Compound	Space group	Theory	Result
CaSb4Te7	P-3m1	r2SCAN+rVV10	mean Bader charge (Ca) 1.43 e; mean Bader charge (Sb) 0.64 e; mean Bader charge (Te) -0.57 e
Ba2 La1 O6 Re1	Fm3̄m, cubic	r²SCAN	net magnetic moment 0.20 μB/atom
Cs1 Lu1 S3 Zn1	Cmcm, orthorhombic	r2SCAN+rVV10	bulk over shear modulus 1.48; longitudinal sound speed 3.68 km/s; transverse sound speed 2.20 km/s; mean sound speed 2.43 km/s; Debye temperature 245 K; minimum lattice thermal conductivity 0.51 W/(m K)
HfTi3Sb2	I4mm	r²SCAN	states at Fermi level with spin-orbit coupling 0.67 per eV per atom
Mo1 Pd5 Pt2	Pbam, orthorhombic	r²SCAN	mean interband ε2 from 800 to 2500 nm 86
Ga1 Mg2 Ni2	C2/c, monoclinic	r²SCAN	absorption of a small sphere in water (400 to 700 nm) 17 μm²/μm³; absorption of a small sphere in water (700 to 1350 nm) 4.6 μm²/μm³
CaThBr6	Pmma	r2SCAN+rVV10 shifted to the HSE06 gap	refractive index at 589 nm (along a) 2.16; refractive index at 589 nm (along b) 2.18; refractive index at 589 nm (along c) 2.09
RuRh3In4	P4/mmm	r²SCAN	states at the Fermi level per eV per atom of its element (Ru 4d) 0.55; states at the Fermi level per eV per atom of its element (Rh 4d) 0.34; states at the Fermi level per eV per atom of its element (In 5s) 0.008; states at the Fermi level per eV per atom of its element (In 5p) 0.11